Simulation summary

[LDA] Rb3K2AgBiSb in R3m: energy of mixing from Rb3K2AgSb2 and Rb3K2AgBi2 in the R-3m structure = 0.590 meV/atom